monoclinic Li3P11 in Cm, #8 by derived from diffusion Monte Carlo on cohesion (with LDA's fixed nodes) and from the RPA on formation and cohesion (on r2SCAN's orbitals) -> RPA underbinding in the cohesive energy 0.05 eV/atom
triclinic SrCaAl2Si2N6 in P1, #1 by derived from diffusion Monte Carlo on cohesion (with LDA's fixed nodes) and from the RPA on formation and cohesion (on r2SCAN's orbitals) -> RPA underbinding in the cohesive energy 0.17 eV/atom
rhombohedral Ca2NBr in R-3m, #166 by derived from diffusion Monte Carlo on cohesion (with LDA's fixed nodes) and from the RPA on formation and cohesion (on r2SCAN's orbitals) -> RPA underbinding in the cohesive energy 0.24 eV/atom
SrCaF4 in I41/amd by derived from diffusion Monte Carlo on cohesion (with LDA's fixed nodes) and from the RPA on formation and cohesion (on r2SCAN's orbitals) -> RPA underbinding in the cohesive energy 0.20 eV/atom
NaCl-type BaTe by derived from diffusion Monte Carlo on cohesion (with LDA's fixed nodes) and from the RPA on formation and cohesion (on r2SCAN's orbitals) -> RPA underbinding in the cohesive energy 0.22 eV/atom
triclinic TeSe in P1, #1 by derived from diffusion Monte Carlo on cohesion (with LDA's fixed nodes) and from the RPA on formation and cohesion (on r2SCAN's orbitals) -> RPA underbinding in the cohesive energy 0.19 eV/atom
trigonal Ba3Si6O9N4 in P3, #143 by derived from diffusion Monte Carlo on cohesion (with LDA's fixed nodes) and from the RPA on formation and cohesion (on r2SCAN's orbitals) -> RPA underbinding in the cohesive energy 0.25 eV/atom
Mg5TeSe4 in Immm by derived from diffusion Monte Carlo on cohesion (with LDA's fixed nodes) and from the RPA on formation and cohesion (on r2SCAN's orbitals) -> RPA underbinding in the cohesive energy 0.20 eV/atom
monoclinic MgBe2Te3 in Cc, #9 by derived from diffusion Monte Carlo on cohesion (with LDA's fixed nodes) and from the RPA on formation and cohesion (on r2SCAN's orbitals) -> RPA underbinding in the cohesive energy 0.16 eV/atom
anti-K2NiF4-type Sr4P2O by derived from diffusion Monte Carlo on cohesion (with LDA's fixed nodes) and from the RPA on formation and cohesion (on r2SCAN's orbitals) -> RPA underbinding in the cohesive energy 0.08 eV/atom
orthorhombic BaSr2MgO4 in Cmmm, #65 by derived from diffusion Monte Carlo on cohesion (with LDA's fixed nodes) and from the RPA on formation and cohesion (on r2SCAN's orbitals) -> RPA underbinding in the cohesive energy 0.13 eV/atom
stibioclaudetite (SbAsO3) by derived from diffusion Monte Carlo on cohesion (with LDA's fixed nodes) and from the RPA on formation and cohesion (on r2SCAN's orbitals) -> RPA underbinding in the cohesive energy 0.09 eV/atom
triclinic AsTeSe2 in P1, #1 by derived from diffusion Monte Carlo on cohesion (with LDA's fixed nodes) and from the RPA on formation and cohesion (on r2SCAN's orbitals) -> RPA underbinding in the cohesive energy 0.12 eV/atom
tetragonal Mg5Te4Se in I4/mmm, #139 by derived from diffusion Monte Carlo on cohesion (with LDA's fixed nodes) and from the RPA on formation and cohesion (on r2SCAN's orbitals) -> RPA underbinding in the cohesive energy 0.16 eV/atom
orthorhombic BaIBr in Pnma, #62 by derived from diffusion Monte Carlo on cohesion (with LDA's fixed nodes) and from the RPA on formation and cohesion (on r2SCAN's orbitals) -> RPA underbinding in the cohesive energy 0.30 eV/atom
monoclinic Ca2P2S6 in P21/c, #14 by derived from diffusion Monte Carlo on cohesion (with LDA's fixed nodes) and from the RPA on formation and cohesion (on r2SCAN's orbitals) -> RPA underbinding in the cohesive energy 0.20 eV/atom
tetragonal Ca4As2S in I-42d, #122 by derived from diffusion Monte Carlo on cohesion (with LDA's fixed nodes) and from the RPA on formation and cohesion (on r2SCAN's orbitals) -> RPA underbinding in the cohesive energy 0.19 eV/atom
LiHC2O2 in P-1 by derived from diffusion Monte Carlo on cohesion (with LDA's fixed nodes) and from the RPA on formation and cohesion (on r2SCAN's orbitals) -> RPA underbinding in the cohesive energy 0.32 eV/atom
monoclinic CaSbO2Cl in P21/m, #11 by derived from diffusion Monte Carlo on cohesion (with LDA's fixed nodes) and from the RPA on formation and cohesion (on r2SCAN's orbitals) -> RPA underbinding in the cohesive energy 0.24 eV/atom
monoclinic Sr2(CN2)Cl2 in C2/m, #12 by derived from diffusion Monte Carlo on cohesion (with LDA's fixed nodes) and from the RPA on formation and cohesion (on r2SCAN's orbitals) -> RPA underbinding in the cohesive energy 0.22 eV/atom
orthorhombic Ba2HOI in Cmme, #67 by derived from diffusion Monte Carlo on cohesion (with LDA's fixed nodes) and from the RPA on formation and cohesion (on r2SCAN's orbitals) -> RPA underbinding in the cohesive energy 0.18 eV/atom
monoclinic As2Se3 in P21/c, #14 by derived from diffusion Monte Carlo on cohesion (with LDA's fixed nodes) and from the RPA on formation and cohesion (on r2SCAN's orbitals) -> RPA underbinding in the cohesive energy 0.11 eV/atom
Ca3N2 in C2/m by derived from diffusion Monte Carlo on cohesion (with LDA's fixed nodes) and from the RPA on formation and cohesion (on r2SCAN's orbitals) -> RPA underbinding in the cohesive energy 0.23 eV/atom
monoclinic Ca5P8 in C2/m, #12 by derived from diffusion Monte Carlo on cohesion (with LDA's fixed nodes) and from the RPA on formation and cohesion (on r2SCAN's orbitals) -> RPA underbinding in the cohesive energy 0.09 eV/atom